Computed values

| Formula | Symmetry | System | Functional | Minimum surface energy among terminations of the (110) plane [J m⁻²] |
|---|---|---|---|---|
| Mn3FeCo4 | P4/mmm | face: (1 1 0) | DFT-r2SCAN | 2.45 |